Simulation summary

compound & space group & functional & result & lab value \\
\hline
CdIn4P4S & R3m & r²SCAN+rVV10 & density 4.75 g/cm³; energy above competing phases 8 meV/atom; cohesive energy 3.35 eV/atom & - \\
rhombohedral cesium cerium sulfide CsCeS$_{2}$ & #166 & r²SCAN & density 4.36 g/cm³; energy above competing phases -138 meV/atom; cohesive energy 4.77 eV/atom & - \\
orthorhombic Sc-Mg-Ir compound Sc$_{6}$MgIr$_{5}$ & #71 & r²SCAN & density 10.14 g/cm³; energy above competing phases 15 meV/atom; cohesive energy 6.09 eV/atom & - \\
cubic Yb-Bi compound Yb$_{4}$Bi$_{3}$ & #220 & r²SCAN+rVV10 & density 10.45 g/cm³; energy above competing phases -126 meV/atom; cohesive energy 3.44 eV/atom; states at Fermi level 2.06 per eV per atom & - \\
rhombohedral Mn-Fe-Al compound Mn$_{4}$Fe$_{3}$Al & #166 & r²SCAN & density 6.76 g/cm³; energy above competing phases 147 meV/atom; cohesive energy 3.76 eV/atom; states at Fermi level 0.73 per eV per atom & - \\
orthorhombic Mg-Cu-Al compound MgCuAl & #74 & r²SCAN & density 4.10 g/cm³; energy above competing phases 9 meV/atom; cohesive energy 3.28 eV/atom; states at Fermi level 0.19 per eV per atom & - \\
cubic Mn-Fe-Co-Ni compound MnFeCoNi & #216 & r²SCAN & density 7.95 g/cm³; energy above competing phases 60 meV/atom; cohesive energy 4.51 eV/atom; states at Fermi level 0.55 per eV per atom & - \\
orthorhombic tantalum silicide Ta$_{2}$Si & #70 & r²SCAN & density 13.50 g/cm³; energy above competing phases 6 meV/atom; cohesive energy 7.42 eV/atom; states at Fermi level 0.53 per eV per atom & Ta2Si (C16, I4/mcm): density 13.5 g/cm³ \\
R-Nb$_{2}$O$_{5}$ & - & r²SCAN & density 4.50 g/cm³; energy above competing phases 8 meV/atom; cohesive energy 6.75 eV/atom & Nb2O5 (phase not stated): density 4.55 g/cm³, cohesive energy 6.85 eV per atom (atomization enthalpy at 298 K, from measured heats, thermochemical cycle) \\
cubic W-Al compound WAl$_{12}$ & #204 & revTPSS & density 3.96 g/cm³; states at Fermi level 0.28 per eV per atom & density 3.88 g/cm³ (cubic) \\
La2MgGeO6 & R-3 & r²SCAN & density 6.66 g/cm³; energy above competing phases -22 meV/atom; cohesive energy 6.17 eV/atom & - \\
rhombohedral chromium fluoride CrF$_{3}$ & #167 & r²SCAN+U & density 3.90 g/cm³; energy above competing phases -209 meV/atom & density 3.8 g/cm³ (288 to 298 K) \\
orthorhombic GeSb$_{3}$S$_{6}$ & #36 & r²SCAN+rVV10 & density 4.41 g/cm³; energy above competing phases 73 meV/atom; cohesive energy 3.35 eV/atom; states at Fermi level 0.04 per eV per atom & - \\
cubic W-Cd compound W$_{31}$Cd & #225 & DFT-LDA & density 19.48 g/cm³; energy above competing phases 68 meV/atom; states at Fermi level 0.45 per eV per atom & - \\
monoclinic lithium silver indium fluoride LiAgInF$_{5}$ & #15 & r²SCAN+rVV10 & density 4.88 g/cm³; energy above competing phases 46 meV/atom; cohesive energy 3.96 eV/atom & - \\
rhombohedral Fe-Al compound Fe$_{8}$Al$_{3}$ & #166 & r²SCAN & density 6.58 g/cm³; energy above competing phases 25 meV/atom; cohesive energy 4.55 eV/atom; states at Fermi level 0.72 per eV per atom & - \\
monoclinic CuIn$_{3}$Sb$_{2}$Te$_{2}$ & #8 & r²SCAN+rVV10 & density 5.81 g/cm³; energy above competing phases 34 meV/atom; cohesive energy 3.07 eV/atom & - \\
orthorhombic platinum silicide Pt$_{3}$Si$_{2}$ & #63 & GGA-PBEsol & density 14.37 g/cm³; energy above competing phases 50 meV/atom; states at Fermi level 0.32 per eV per atom & - \\
orthorhombic palladium lead phosphide Pd$_{3}$Pb$_{2}$P & #36 & r²SCAN & density 10.90 g/cm³; energy above competing phases -10 meV/atom; cohesive energy 3.93 eV/atom; states at Fermi level 0.30 per eV per atom & - \\
Co3Pd5 & P4/mmm & r²SCAN+rVV10 & density 10.96 g/cm³; energy above competing phases 22 meV/atom; cohesive energy 4.65 eV/atom; states at Fermi level 0.75 per eV per atom & - \\
monoclinic lead copper oxide PbCu$_{2}$O$_{2}$ & #15 & r²SCAN & density 8.09 g/cm³; energy above competing phases 15 meV/atom; cohesive energy 4.05 eV/atom & - \\
Li8Hg & I4/mmm & r²SCAN & density 2.48 g/cm³; energy above competing phases 5 meV/atom; cohesive energy 1.58 eV/atom; states at Fermi level 0.41 per eV per atom & - \\
Ag16Cd7NiSi8O32 & C2 & r²SCAN & density 6.53 g/cm³; energy above competing phases 74 meV/atom; cohesive energy 4.37 eV/atom & - \\
orthorhombic ordered CdSe$_{0.25}$S$_{0.75}$ & #31 & r²SCAN+rVV10 & density 5.02 g/cm³; energy above competing phases 2 meV/atom; cohesive energy 2.93 eV/atom & - \\